Calculated properties

When Fe6Co6NiPt (Amm2) is calculated with r²SCAN (remark: doubtful: the cell and its end members may not have kept one structure), the Fe3Co3Ni–Fe3Co3Pt mixing energy (I4mm endmembers as reference) is 28.88 meV atom⁻¹.